Task: estimate the r2SCAN+rVV10 result for a free-standing (110) film of 8 cation layers cut from cubic (Fm-3m) HfO2 (with 3 H2O taken up on each face per 36 Å² cell) (remark: not checked against measurements).
Answer: energy of the crystal that it was cut from relative to the bulk monoclinic (P21/c) phase 203.1 meV per cation